According to r²SCAN, an isolated sheet of rhombohedral Sn$_{2}$VSe$_{6}$ in R-3, No. 148 (1L) (remark: not the ground state; doubtful: it includes the strain energy of another functional's geometry) has a formation energy of -0.5 eV per atom. At the r²SCAN level, the point defect Co$_{Nb}$ in hexagonal Nb$_{3}$S$_{4}$ in P6$_{3}$/m, No. 176 (1 out of 12) shows a lattice constant a of 9.630 Å, a unit-cell edge length c of 3.404 Å, an average distance from the impurity site to the 8 nearest atoms of 2.600 Å and a change in average atomic volume of 0.126 %.